Calculated properties

Compound, Case, Method, Remark, Result
glassy HfSiO₄, "reaction Hf-O + H2O → Hf-OH + H-O of one molecule with one Hf-O bond, at the TS geometry, for one 2.07 Å bond chosen as representative, with 6 O around the Hf under attack and 3 Hf around the leaving O, at 98° and 138° to the bond", r²SCAN+rVV10, a learned potential made the glass; other bonds change too; the attacked bond doesn't fully break, imaginary wavenumber with the rest of the glass held still 786 cm-1; distance from the attacked Hf to the leaving O 2.14 Å; distance from the attacked Hf to the molecule's O 2.38 Å; distance from the molecule's O to the transferred H 1.28 Å; distance from the leaving O to the transferred H 1.19 Å
amorphous Zn2SiO4, "reaction Si-O + H2O → Si-OH + H-O of one molecule with one Si-O bond, at one 1.6 Å bond picked for a low transition state, with the attacked Si bonded to 4 O, and the leaving O to 1 Si and 1 Zn at an angle of 109° to the bond, at the transition state", r²SCAN+rVV10, a learned potential made the glass; other bonds change too; the highest of 2 saddles, imaginary wavenumber with the rest of the glass held still 77 cm-1; distance from the attacked Si to the leaving O 1.68 Å; distance from the attacked Si to the molecule's O 2.77 Å; distance from the molecule's O to the transferred H 1.85 Å; distance from the leaving O to the transferred H 0.98 Å
amorphous SiOCN with 11% H (modelled as Si40O40N18C10H14), "reaction Si-N + NH3 → Si-NH2 + H-N of one molecule with one Si-N bond, at one 1.77 Å bond picked as typical, with the attacked Si bonded to 1 O and 3 N, and the leaving N to 3 Si at angles of 119° and 122° to the bond, at the transition state", r²SCAN+rVV10, the glass is a bond-switching model; the highest of 2 saddles, imaginary wavenumber with the rest of the glass held still 339 cm-1; distance from the attacked Si to the leaving N 2.07 Å; distance from the attacked Si to the molecule's N 1.91 Å; distance from the molecule's N to the transferred H 1.46 Å; distance from the leaving N to the transferred H 1.15 Å
glassy ZrO₂, "reaction Zr-O + H2 → Zr-H + H-O of one molecule with one Zr-O bond, activated complex at one 2.07 Å bond selected for a low-lying TS, attacked Zr centre with 6 O ligands, departing O linked to 3 Zr at 126° and 129° to that bond", r²SCAN+rVV10, a learned potential made the glass; other bonds change too; the attacked bond doesn't fully break; a higher saddle may lie on the way, imaginary wavenumber with the rest of the glass held still 337 cm-1; distance from the attacked Zr to the leaving O 2.23 Å; distance from the attacked Zr to the molecule's attacking H 2.24 Å; distance from the molecule's attacking H to the transferred H 1.00 Å; distance from the leaving O to the transferred H 1.21 Å
glassy GeS₂, "reaction Ge-S + HF → Ge-F + H-S of one molecule with one Ge-S bond, at one typical 2.26 Å bond of the attacked GeS4 unit, leaving S shared by 2 Ge with a bond angle of 82°, transition-state values", r²SCAN+rVV10, a learned potential made the glass, imaginary wavenumber with the rest of the glass held still 609 cm-1; distance from the attacked Ge to the leaving S 2.45 Å; distance from the attacked Ge to the molecule's F 2.10 Å; distance from the molecule's F to the transferred H 1.39 Å; distance from the leaving S to the transferred H 1.47 Å
hydrogenated amorphous silicon carbonitride (SiCN:H) with 39% H (modelled as Si36N22C28H54), "reaction Si-N + CH3OH → Si-OCH3 + H-N of one molecule with one Si-N bond, at one 1.77 Å bond picked for a low transition state, with the attacked Si bonded to 2 N and 2 C, and the leaving N to 1 H and 2 Si at angles of 116° and 118° to the bond, at the transition state", r²SCAN+rVV10, the glass is a bond-switching model; the attacked bond doesn't fully break, imaginary wavenumber with the rest of the glass held still 904 cm-1; distance from the attacked Si to the leaving N 1.92 Å; distance from the attacked Si to the molecule's O 2.00 Å; distance from the molecule's O to the transferred H 1.17 Å; distance from the leaving N to the transferred H 1.31 Å
organosilicate glass (SiCOH) with CH3/Si = 1/3 (Si₃₀C₁₀O₅₅H₃₀ model), "reaction Si-O + HF → Si-F + H-O of one molecule with one Si-O bond, in the TS for cleavage of one 1.64 Å bond selected for a low saddle-point energy, between the attacked Si (bonded to 3 O, 1 C) and the leaving O (bonded to 2 Si, bond angle 124°)", r²SCAN+rVV10, the glass is a bond-switching model, imaginary wavenumber with the rest of the glass held still 419 cm-1; distance from the attacked Si to the leaving O 1.79 Å; distance from the attacked Si to the molecule's F 1.98 Å; distance from the molecule's F to the transferred H 1.27 Å; distance from the leaving O to the transferred H 1.11 Å
hydrogenated a-SiCN containing 21 atom % H (Si₄₆N₃₂C₂₆H₂₈ supercell), "reaction Si-C + HF → Si-F + H-C of one molecule with one Si-C bond, at one 1.91 Å bond picked for a low product, with the attacked Si bonded to 2 N and 2 C, and the leaving C to 1 H and 3 Si at angles of 84°, 114° and 122° to the bond, at the transition state", r²SCAN+rVV10, the glass is a bond-switching model, imaginary wavenumber with the rest of the glass held still 483 cm-1; distance from the attacked Si to the leaving C 2.13 Å; distance from the attacked Si to the molecule's F 2.20 Å; distance from the molecule's F to the transferred H 1.14 Å; distance from the leaving C to the transferred H 1.36 Å
glassy Si₂N₂O, "reaction Si-O + HF → Si-F + H-O of one molecule with one Si-O bond, transition structure for one 1.64 Å bond taken as typical, between an attacked Si with 1 O and 3 N nearest neighbours and a leaving O with 2 Si at 122° to the bond", r²SCAN+rVV10, a learned potential made the glass; other bonds change too; the highest of 2 saddles; the attacked bond doesn't fully break; a higher saddle may lie on the way, imaginary wavenumber with the rest of the glass held still 57 cm-1; distance from the attacked Si to the leaving O 1.81 Å; distance from the attacked Si to the molecule's F 2.19 Å; distance from the molecule's F to the transferred H 3.53 Å; distance from the leaving O to the transferred H 1.00 Å
glassy SiO₂, "reaction Si-O + CH3OH → Si-OCH3 + H-O of one molecule with one Si-O bond, at one typical 1.63 Å bond of the attacked SiO4 unit, leaving O shared by 2 Si with a bond angle of 126°, transition-state values", r²SCAN+rVV10, a learned potential made the glass; the highest of 2 saddles, imaginary wavenumber with the rest of the glass held still 439 cm-1; distance from the attacked Si to the leaving O 1.86 Å; distance from the attacked Si to the molecule's O 1.78 Å; distance from the molecule's O to the transferred H 1.36 Å; distance from the leaving O to the transferred H 1.09 Å
hydrogenated a-SiC containing 42 atom % H (Si₄₀C₄₄H₆₀ supercell), "reaction Si-H + NH3 → Si-NH2 + H2 of one molecule with one Si-H bond, at one 1.48 Å bond picked as typical, with the attacked Si bonded to 1 H, 1 C and 2 Si, and the leaving H to 1 Si, at the transition state", r²SCAN+rVV10, the glass is a bond-switching model; a higher saddle may lie on the way, imaginary wavenumber with the rest of the glass held still 455 cm-1; distance from the attacked Si to the leaving H 2.40 Å; distance from the attacked Si to the molecule's N 1.85 Å; distance from the molecule's N to the transferred H 1.14 Å; distance from the leaving H to the transferred H 1.22 Å
BSG dielectric containing four boron atoms per 15 silicon atoms (represented by Si₃₀B₈O₇₂), "reaction B-O + HF → B-F + H-O of one molecule with one B-O bond, at one 1.38 Å bond picked for a low product, with the attacked B bonded to 3 O, and the leaving O to 2 B at an angle of 130° to the bond, at the transition state", r²SCAN+rVV10, the glass is a bond-switching model, imaginary wavenumber with the rest of the glass held still 937 cm-1; distance from the attacked B to the leaving O 1.54 Å; distance from the attacked B to the molecule's F 1.69 Å; distance from the molecule's F to the transferred H 1.17 Å; distance from the leaving O to the transferred H 1.22 Å
silicon-rich hydrogenated amorphous silicon nitride (SiN:H) with 13% H (modelled as Si52N56H16), "reaction Si-Si + HF → Si-F + H-Si of one molecule with one Si-Si bond, at one 2.6 Å bond picked for a low transition state, with the attacked Si bonded to 2 N and 2 Si, and the leaving Si to 1 N and 3 Si at angles of 109°, 112° and 126° to the bond, at the transition state", r²SCAN+rVV10, the glass is a bond-switching model, imaginary wavenumber with the rest of the glass held still 680 cm-1; distance from the attacked Si to the leaving Si 2.88 Å; distance from the attacked Si to the molecule's F 2.08 Å; distance from the molecule's F to the transferred H 1.12 Å; distance from the leaving Si to the transferred H 1.89 Å
organosilicate glass (SiCOH) with one methyl group to each Si (modelled as Si22C22O33H66), "reaction Si-CH3 + NH3 → Si-NH2 + CH4 of one molecule with one Si-CH3 bond, at one 1.85 Å bond picked as typical, with the attacked Si bonded to 3 O and 1 C, and the leaving C to 3 H and 1 Si at angles of 110°, 111° and 112° to the bond, at the transition state", r²SCAN+rVV10, the glass is a bond-switching model, imaginary wavenumber with the rest of the glass held still 1305 cm-1; distance from the attacked Si to the leaving C 2.28 Å; distance from the attacked Si to the molecule's N 1.86 Å; distance from the molecule's N to the transferred H 1.35 Å; distance from the leaving C to the transferred H 1.34 Å
a-Si:H with C_H = 10 at.% (simulation cell: H₁₂Si₁₀₈), "reaction Si-Si + H2O → Si-OH + H-Si of one molecule with one Si-Si bond, at one 2.34 Å bond picked as typical, with the attacked Si bonded to 4 Si, and the leaving Si to 4 Si at angles of 106°, 106° and 109° to the bond, at the transition state", r²SCAN+rVV10, a learned potential made the glass; other bonds change too; the highest of 2 saddles; a higher saddle may lie on the way, imaginary wavenumber with the rest of the glass held still 1044 cm-1; distance from the attacked Si to the leaving Si 2.37 Å; distance from the attacked Si to the molecule's O 2.72 Å; distance from the molecule's O to the transferred H 1.50 Å; distance from the leaving Si to the transferred H 1.85 Å
amorphous Si₂₈B₂₄N₅₄C₈H₁₀ cell representing SiBCN with 8 at.% H, "reaction B-N + HF → B-F + H-N of one molecule with one B-N bond, at the TS geometry, for one 1.43 Å bond chosen as representative, with 3 N around the B under attack and 3 B around the leaving N, at 111° and 123° to the bond", r²SCAN+rVV10, the glass is a bond-switching model; the attacked bond doesn't fully break, imaginary wavenumber with the rest of the glass held still 866 cm-1; distance from the attacked B to the leaving N 1.53 Å; distance from the attacked B to the molecule's F 1.86 Å; distance from the molecule's F to the transferred H 1.25 Å; distance from the leaving N to the transferred H 1.23 Å
amorphous Y2Si2O7, "reaction Si-O + H2O → Si-OH + H-O of one molecule with one Si-O bond, at one 1.64 Å bond picked as typical, with the attacked Si bonded to 4 O, and the leaving O to 1 Si and 2 Y at angles of 97° and 124° to the bond, at the transition state", r²SCAN+rVV10, a learned potential made the glass; other bonds change too; the highest of 2 saddles; a higher saddle may lie on the way, imaginary wavenumber with the rest of the glass held still 220 cm-1; distance from the attacked Si to the leaving O 1.74 Å; distance from the attacked Si to the molecule's O 2.21 Å; distance from the molecule's O to the transferred H 1.51 Å; distance from the leaving O to the transferred H 1.02 Å
amorphous SiN:H network in which H makes up 20% of the atoms (Si₄₄N₆₂H₂₆ cell), "reaction Si-H + H2 → Si-H + H2 of one molecule with one Si-H bond, at one 1.47 Å bond picked for a low product, with the attacked Si bonded to 1 H and 3 N, and the leaving H to 1 Si, at the transition state", r²SCAN+rVV10, the glass is a bond-switching model; other bonds change too, imaginary wavenumber with the rest of the glass held still 1307 cm-1; distance from the attacked Si to the leaving H 1.72 Å; distance from the attacked Si to the molecule's attacking H 1.65 Å; distance from the molecule's attacking H to the transferred H 1.16 Å; distance from the leaving H to the transferred H 0.99 Å
amorphous SiOₓ with x = 1.5 (modelled as Si44O66), "reaction Si-Si + NH3 → Si-NH2 + H-Si of one molecule with one Si-Si bond, at one 2.42 Å bond picked for a low transition state, with the attacked Si bonded to 2 O and 2 Si, and the leaving Si to 2 O and 2 Si at angles of 102°, 111° and 117° to the bond, at the transition state", r²SCAN+rVV10, the glass is a bond-switching model, imaginary wavenumber with the rest of the glass held still 444 cm-1; distance from the attacked Si to the leaving Si 3.57 Å; distance from the attacked Si to the molecule's N 1.81 Å; distance from the molecule's N to the transferred H 1.15 Å; distance from the leaving Si to the transferred H 1.96 Å
porous OSG (SiCOH) with CH3/Si = 2/3 (Si₂₇C₁₈O₄₅H₅₄ cell), "reaction Si-CH3 + H2 → Si-H + CH4 of one molecule with one Si-CH3 bond, transition state of attack on Si (linked to 3 O, 1 C) with C leaving (linked to 3 H, 1 Si, at 111°/111°/111° to the bond), for one representative linkage of 1.84 Å", r²SCAN+rVV10, the glass is a bond-switching model; other bonds change too, imaginary wavenumber with the rest of the glass held still 1295 cm-1; distance from the attacked Si to the leaving C 2.18 Å; distance from the attacked Si to the molecule's attacking H 1.67 Å; distance from the molecule's attacking H to the transferred H 1.13 Å; distance from the leaving C to the transferred H 1.36 Å
fluorosilicate glass (SiOF) with 7% F (modelled as Si36F8O68), "reaction Si-O + HF → Si-F + H-O of one molecule with one Si-O bond, at one 1.63 Å bond picked as typical, with the attacked Si bonded to 4 O, and the leaving O to 2 Si at an angle of 130° to the bond, at the transition state", r²SCAN+rVV10, the glass is a bond-switching model, imaginary wavenumber with the rest of the glass held still 302 cm-1; distance from the attacked Si to the leaving O 1.77 Å; distance from the attacked Si to the molecule's F 2.02 Å; distance from the molecule's F to the transferred H 1.26 Å; distance from the leaving O to the transferred H 1.10 Å
glassy TiO₂, "reaction Ti-O + H2O → Ti-OH + H-O of one molecule with one Ti-O bond, activated complex at one 1.92 Å bond selected for a low-lying TS, attacked Ti centre with 5 O ligands, departing O linked to 3 Ti at 105° and 114° to that bond", r²SCAN+rVV10, a learned potential made the glass; other bonds change too; the attacked bond doesn't fully break, imaginary wavenumber with the rest of the glass held still 384 cm-1; distance from the attacked Ti to the leaving O 2.07 Å; distance from the attacked Ti to the molecule's O 2.37 Å; distance from the molecule's O to the transferred H 1.36 Å; distance from the leaving O to the transferred H 1.09 Å
glassy Si₄O₅N₂, "reaction Si-O + NH3 → Si-NH2 + H-O of one molecule with one Si-O bond, transition structure for one 1.61 Å bond taken as typical, between an attacked Si with 3 O and 1 N nearest neighbours and a leaving O with 2 Si at 131° to the bond", r²SCAN+rVV10, a learned potential made the glass; the attacked bond doesn't fully break, imaginary wavenumber with the rest of the glass held still 247 cm-1; distance from the attacked Si to the leaving O 1.82 Å; distance from the attacked Si to the molecule's N 1.76 Å; distance from the molecule's N to the transferred H 1.57 Å; distance from the leaving O to the transferred H 1.04 Å
amorphous sp²-bonded BN, "reaction B-N + H2 → B-H + H-N of one molecule with one B-N bond, at one 1.46 Å bond picked as typical, with the attacked B bonded to 3 N, and the leaving N to 3 B at angles of 119° and 129° to the bond, at the transition state", r²SCAN+rVV10, the glass is a bond-switching model; the attacked bond doesn't fully break, imaginary wavenumber with the rest of the glass held still 1423 cm-1; distance from the attacked B to the leaving N 1.60 Å; distance from the attacked B to the molecule's attacking H 1.42 Å; distance from the molecule's attacking H to the transferred H 1.07 Å; distance from the leaving N to the transferred H 1.28 Å
"a-C:H (36 at.% H, C₉₆H₅₄)", "reaction C=C + H2O → C(OH)-CH of one molecule with one C=C bond, at one 1.34 Å bond picked as typical, with the attacked C bonded to 1 H and 2 C, and the double bond's other C to 1 H and 2 C at angles of 119° and 121° to the bond, at the transition state", r²SCAN+rVV10, the glass is a bond-switching model, imaginary wavenumber with the rest of the glass held still 950 cm-1; distance from the attacked C to the double bond's other C 1.43 Å; distance from the attacked C to the molecule's O 2.14 Å; distance from the molecule's O to the transferred H 1.45 Å; distance from the double bond's other C to the transferred H 1.19 Å
"phosphosilicate glass (P/Si molar ratio 0.125, simulated as Si₃₂P₄O₇₄)", "reaction Si-O + H2 → Si-H + H-O of one molecule with one Si-O bond, at one 1.63 Å bond picked for a low product, with the attacked Si bonded to 4 O, and the leaving O to 2 Si at an angle of 156° to the bond, at the transition state", r²SCAN+rVV10, the glass is a bond-switching model, imaginary wavenumber with the rest of the glass held still 948 cm-1; distance from the attacked Si to the leaving O 1.98 Å; distance from the attacked Si to the molecule's attacking H 1.65 Å; distance from the molecule's attacking H to the transferred H 1.02 Å; distance from the leaving O to the transferred H 1.19 Å
non-crystalline SiO₂ with 1 mol of OH per 6 mol of Si (simulation cell Si₃₆O₇₅H₆), "reaction Si-OH + HF → Si-F + H2O of one molecule with one Si-OH bond, at one 1.62 Å bond picked for a low transition state, with the attacked Si bonded to 4 O, and the leaving O to 1 H and 1 Si at an angle of 118° to the bond, at the transition state", r²SCAN+rVV10, the glass is a bond-switching model; the highest of 2 saddles, imaginary wavenumber with the rest of the glass held still 393 cm-1; distance from the attacked Si to the leaving O 1.73 Å; distance from the attacked Si to the molecule's F 2.17 Å; distance from the molecule's F to the transferred H 1.36 Å; distance from the leaving O to the transferred H 1.06 Å
hydrogen-free silicon oxycarbide glass with 9 atomic percent carbon (simulated as Si₄₂C₁₀O₆₄), "reaction Si-O + NH3 → Si-NH2 + H-O of one molecule with one Si-O bond, transition structure for one 1.66 Å bond taken as typical, between an attacked Si with 3 O and 1 C nearest neighbours and a leaving O with 2 Si at 129° to the bond", r²SCAN+rVV10, the glass is a bond-switching model, imaginary wavenumber with the rest of the glass held still 117 cm-1; distance from the attacked Si to the leaving O 2.50 Å; distance from the attacked Si to the molecule's N 1.84 Å; distance from the molecule's N to the transferred H 1.09 Å; distance from the leaving O to the transferred H 1.43 Å
glassy Na₂Si₂O₅, "reaction Na-O + H2O → Na-OH + H-O of one molecule with one Na-O bond, at one 2.33 Å bond picked as typical, with the attacked Na bonded to 5 O, and the leaving O to 1 Si and 3 Na at angles of 94°, 101° and 113° to the bond, at the transition state", r²SCAN+rVV10, a learned potential made the glass; other bonds change too; the attacked bond doesn't fully break, imaginary wavenumber with the rest of the glass held still 214 cm-1; distance from the attacked Na to the leaving O 2.51 Å; distance from the attacked Na to the molecule's O 2.17 Å; distance from the molecule's O to the transferred H 2.51 Å; distance from the leaving O to the transferred H 0.97 Å